First-principles data

Ga3AlN4 (space group Fmm2), In substituting for Al, 1 in 4
functional: r2SCAN+D3(BJ)
remark: doubtful: it includes the strain energy of another functional's geometry
substitutional energy: 3.56 eV

tetragonal La$_2$Ru$_2$GeSi (space group P4mm), Pb substituting for Si (Pb$_\text{Si}$), substituted fraction x = 1/4
functional: PBEsol
substitutional energy: 1.77 eV